Simulation summary

## the aqueous equilibrium [Au(H2O)2]⁺ + C3H2O4²⁻ ⇌ [Au(C3H3O4)(OH)]⁻ + H2O, ligand, in any protonation state: malonate
r²SCAN-D4/SMD//B3LYP-D4 with no outer waters results
remark: the same calculation in ωB97M-V/SMD missed its lab check; the method's mean absolute error on like measurements is 8.8 log units
log10 of the association constant at 25 °C: 17.5

## Al2O3, primary knock-on oxygen atom, corundum structure, bonded to 4 Al, 190-atom cell at 0 K, kicked along [1 -0.64 -0.36 -0.5], 54° from pointing at a bonded neighbour, on a line that passes 0.7 Å from the O atom 2.6 Å ahead
r²SCAN molecular dynamics results
maximum excursion d_max of the primary knock-on atom (PKA) following a recoil of 32.6 eV: 3.82 Å
maximum excursion d_max of the primary knock-on atom (PKA) following a recoil of 35.7 eV: 3.89 Å

## gas-phase reaction Al(CH3CH(CH2)CH3)3 → Al(CH3CH(CH2)CH3)2 + CH3CH(CH2)CH3
rev-vdW-DF2//PBE0-D3(BJ) results
remark: not checked against measurements
enthalpy change for the reaction at 298 K: 308.7 kJ mol⁻¹

## CoCp(CO)2 adsorbed on α-cristobalite SiO2(101) with 4.9 single silanols per nm², coverage 0.61 per nm², intact
r²SCAN+rVV10 results
shortest H-bond distance r(H···O), surface-donated: 2.03 Å
largest Δr(Co–C) upon adsorption: 0.022 Å
largest-magnitude change in C-C bond length on adsorption (signed): 0.011 Å

## amorphous In-Ga-Zn oxide (In:Ga:Zn = 1:3:2), In atom (with a share of the trapped electrons; neighbours O at 2.28, 2.31, 2.48 and 2.55 Å; nearest metal Zn at 3.18 Å; 3.47 Å from the defect) at interstitial H (charge -1; as a hydroxyl; nearest metals Zn at 2.2 Å, Ga at 2.5 Å, Ga at 2.7 Å, In at 2.8 Å and Ga at 3.0 Å)
HSE06 on r²SCAN geometries results
remark: such values missed their lab check, which had only other elements; a learned potential made the glass; it may ionize in a larger cell; metals trap two of the electrons, and in HSE06 such forms are almost never as stable as charge +1; includes a lasting rearrangement of the glass
¹¹⁵In NMR quadrupolar coupling parameter C_Q: -237 MHz
EFG tensor asymmetry: 0.80

## the asymmetric 38.2° tilt grain boundary about [111], (0 1 -1)/(-5 8 -3) in fcc Cu
DFT (r2SCAN) results
remark: not checked against measurements
grain boundary energy: 0.98 J/m^2

## unsupported 6-cation-layer (100) slab cleaved from ferroelectric o-Hf0.5Zr0.5O2 (Pca21), polar axis c, Hf and Zr in alternate planes, with 1 × (O replaced by NH) on each face per 26 Å² cell
r²SCAN+rVV10 results
remark: not checked against measurements
mean bond distance to the cations for 2-coordinate NH on the positively polarised face: 2.11 Å
mean atoms-in-molecules (AIM) charge of NH shared by 2 cations on the positively poled face: -1.16 e
average bond length d_avg of O coordinated to 2 metal atoms at the surface with positive polarization charge: 2.01 Å
average Bader charge on O atoms bonded to 2 cations at the positively polarized surface: -1.28 e
average bond length d_avg of O coordinated to 3 metal atoms at the surface with positive polarization charge: 2.07 Å
average Bader charge on O atoms bonded to 3 cations at the positively polarized surface: -1.31 e

## NiAl (Pm-3m), substitutional Ir on the Al site (Ir_Al)
RPBE results
remark: not checked against measurements
relative formation energy of Ir (most stable site = 0) under extreme Ni-rich conditions, at which a native defect forms at no energy cost: 0.61 eV
relative formation energy of Ir (most stable site = 0) under extreme Al-rich conditions, at which a native defect forms at no energy cost: 2.42 eV
defect formation energy relative to the lowest-energy Ir site, with chemical potentials halfway between their extremes: 1.51 eV

## amorphous mixed oxide of indium, gallium and zinc in the atomic proportions 2:2:1, O atom (neighbours Ga at 1.83 Å (which has 4 O), Ga at 1.87 Å (4 O), In at 2.32 Å (6 O)), defect-free, quenched sample 1
HSE06 ΔSCF on r²SCAN geometries results
remark: not checked against measurements; a learned potential made the glass
oxygen 1s core-level binding energy minus its mean value in the film without defects: 0.01 eV

## the gas-phase reaction Al(C2H5)I2 → AlHI2 + C2H4
PBE0-D3(BJ) results
imaginary frequency of the transition state (magnitude): 658 1/cm
r(C···H) of the scissile bond in the transition structure: 1.751 Å
r(Al···C) of the scissile bond in the transition structure: 2.104 Å
Al-H bond length in the transition state (forming bond): 1.649 Å

## the gas-phase ligand exchange Zn(CH3)2 + SiH2Cl2 → Zn(CH3)Cl + SiH2ClCH3
transition-state theory with Eckart tunneling on PW6B95-D3(BJ)//ωB97X-D3(BJ) results
remark: not checked against measurements
log10 rate constant (cm3 molecule-1 s-1, 100 °C, high-P limit): -26.9
log10 rate constant (cm3 molecule-1 s-1, 200 °C, high-P limit): -24.2
log10 rate constant (cm3 molecule-1 s-1, 300 °C, high-P limit): -22.4
log10 rate constant (cm3 molecule-1 s-1, 400 °C, high-P limit): -21.2

## IrAl (Pm-3m), unsupported (110) film with a thickness of 2.96 nm, made, 14 atomic layers, 300 K, current along [001]
DFT (r2SCAN) results
remark: not checked against measurements
width-normalised ballistic conductance for a chemical potential shift of -0.2 eV: 16.6 G₀/nm
width-normalised ballistic conductance for a chemical potential shift of -0.1 eV: 16.1 G₀/nm
width-normalised ballistic conductance for a chemical potential shift of +0.1 eV: 15.2 G₀/nm
width-normalised ballistic conductance for a chemical potential shift of +0.2 eV: 15.7 G₀/nm